Computed values

| Crystal | Symmetry | System | Method | Remark | Calculated minimum vertical band gap [eV] | expt. |
|---|---|---|---|---|---|---|
| CsO | Immm | at 2 GPa | PBE | - | 1.888 | - |
| Sb4S4BrI3 | Pm | - | HSE06@PBE | doubtful: the step to a band edge, which was taken from another method's bands, may not hold here | 2.235 | - |
| SeSn | - | two-dimensional structure | HSE06 | - | 1.732 | - |
| AlInN2 | R-3m | +2.25% uniaxial strain along [0001], other dimensions held | LDA | - | 2.186 | Al0.5In0.5N (alloy, wurtzite, P63mc): optical gap 2.56 eV (film, sputtered on sapphire, degenerate n-type 10^20-10^21 cm-3, Burstein-Moss shifted) |
| BaPbS4Sn2 | C2/m | +1.5% biaxial strain in the (010) plane | GW (G0W0 from PBE) | - | 1.474 | - |
| AlCuF8K4 | C2/m | -2% biaxial strain in the (001) plane | PBEsol+D3(BJ) | - | 1.900 | - |
| MgPb2SSe2 | Immm | +2% biaxial strain in the (010) plane | PBE0@PBE | - | 2.119 | - |
| HfPt2S6 | C2/m | - | r²SCAN+D3(BJ)-ATM | - | 1.279 | - |